First-principles data

r2SCAN+rVV10 gives a (20-1) slab of Bi2O2(SO3) in P1 a surface energy γ of 0.59 J/m2. diffusion Monte Carlo on cohesion (with LDA's fixed nodes, against r2SCAN) predicts that Rb2AsS3 in C2/m has a ΔE_coh (DMC − DFT) of 0.03 eV/atom. r2SCAN+rVV10 predicts that a (10-12) slab of GeSiTe3 in P-31m has a WF of 4.84 eV. r2SCAN predicts that the (110) surface of SrAg9Al2 in I41/amd (another cut) has a surface energy γ of 0.92 J/m2. r2SCAN+rVV10 gives Mg2O(OH)2 in P-3m1 a shear modulus G of 45 GPa and a Young's modulus of 112 GPa. r2SCAN predicts that AlSiO3 in P-31m has a shear modulus G of 97 GPa and a Young's modulus of 244 GPa. r2SCAN predicts that ScFeGe in P-62m has a crystallographic density Dx of 5.87 g/cc, an E_compound − E_competing phases of 21 meV per atom, an atomization energy per atom of 4.76 eV/atom and a N(EF) of 0.24 per eV per atom. diffusion Monte Carlo on cohesion (with LDA's fixed nodes, against r2SCAN+rVV10) predicts that TeSe in P3121 has a ΔE_coh (DMC − DFT) of -0.19 eV/atom. r2SCAN+rVV10 predicts that zinc hexafluorostannate (ZnSnF6) in R-3 has a crystallographic density Dx of 4.89 g/cc, an E_compound − E_competing phases of -73 meV per atom and an atomization energy per atom of 4.03 eV/atom. the RPA on formation and cohesion (on r2SCAN's orbitals) gives SnGe7 in P-43m (remark: from white Sn) a ΔEf^RPA of 0.03 eV/atom. spin-polarised G₀W₀@HSE06 predicts that Y5Mo2O12 in C2 has an onset of empty d states above EC in HSE06-based G0W0 of 0.00 eV. r2SCAN gives the (100) surface of CaTb3Mn4O12 in Pm a surface energy γ of 1.35 J/m2.